Computed values

Task: estimate the PBEsol+DMFT result for the (100) surface of BaNiAuP (space group P4/nmm) (5.8 Å film).
Answer: largest lasting moment of a d shell in the paramagnet 0.129 μB, largest instantaneous moment of a d shell 1.006 μB and mass enhancement of the quasiparticles 1.153

Task: estimate the PBEsol+DMFT result for RuCo6 (space group R-3).
Answer: largest lasting moment of a d shell in the paramagnet 0.679 μB, largest instantaneous moment of a d shell 1.617 μB and mass enhancement of the quasiparticles 2.108

Task: estimate the PBEsol+DMFT result for D019 trinickel aluminide.
Answer: largest lasting moment of a d shell in the paramagnet 0.145 μB and largest instantaneous moment of a d shell 0.999 μB

Q: What does PBEsol+DMFT give for Nb₄Mn₄Ru₄AlGa₃ (space group No. 215)?
A: The largest lasting moment of a d shell in the paramagnet is 1.184 μB, the largest instantaneous moment of a d shell is 2.223 μB and the mass enhancement of the quasiparticles is 1.914.

Q: What does PBEsol+DMFT give for a neutral Sc vacancy in ScFeZn4 (space group F-43m) (24-atom cell)?
A: The largest lasting moment of a d shell in the paramagnet is 1.927 μB and the largest instantaneous moment of a d shell is 2.328 μB.

Task: estimate the PBEsol+DMFT result for a Zn atom occupying a Co lattice site in CoNi₂AuN (space group No. 123) (1 in 6).
Answer: largest lasting moment of a d shell in the paramagnet 1.257 μB and largest instantaneous moment of a d shell 1.703 μB

Task: estimate the PBEsol+DMFT result for the (100) surface of Mg2MnSe3 (space group Imm2) (4.2 Å film) (remark: not the ground state).
Answer: largest lasting moment of a d shell in the paramagnet 4.817 μB and largest instantaneous moment of a d shell 4.836 μB

Task: estimate the PBEsol+DMFT result for RuCo₂Ni₂RhAl₆ (space group No. 25).
Answer: largest lasting moment of a d shell in the paramagnet 0.314 μB, largest instantaneous moment of a d shell 1.348 μB and mass enhancement of the quasiparticles 1.385